Computed values

At the HSE06 level, RaSnO3 [Pm-3m] shows an electron effective mass m* of 0.17 m0. At the SevenNet-0 (machine-learned potential) level, Na2AcYSe4 [P2/m] (remark: without LO-TO splitting) shows a maximum zone-center phonon frequency (no LO-TO splitting) of 173 1/cm.